DFT results

Q: What does r²SCAN+D4 give for AsBr4GeH3 (P21)?
A: The atomic volume is 26.1 Å3/atom.